When one H2 molecule on free-standing graphene with a divacancy whose 4 rim atoms each carry one H is calculated with r2SCAN+rVV10 (remark: r2SCAN+rVV10 missed its lab check on the few such cases measured; one such state, which may not be the lowest), the ΔE_diss for dissociative adsorption, negative if exothermic from the free gas is 0.19 eV.